Calculated properties

Task: estimate the HSE06 result for V_O near the orthorhombic Hf0.5Zr0.5O2(100)/amorphous Al2O3 interface (a-Al2O3 side, 5.1 Å from interface 2, site with 3 Al nearest neighbors) (remark: one site in one model; a metastable level; this method missed its lab check; includes rebonding).
Answer: vertical level above valence band of orthorhombic Hf0.5Zr0.5O2 (charge +1 to 0) 4.79 eV, relaxation energy after the vertical transition (charge +1 to 0) 1.60 eV, vertical level above valence band of orthorhombic Hf0.5Zr0.5O2 (charge 0 to +1) 0.96 eV, relaxation energy after the vertical transition (charge 0 to +1) 2.23 eV and mass-weighted displacement ΔQ between the charge states (+1/0) 4.6 amu^½ Å